Calculated properties

We ran hybrid DFT (HSE06) on Ni$_{In}$ in wolframite-type InNbO$_4$ (1 in 4) (remark: doubtful) and found that its substitution energy is 2.75 eV.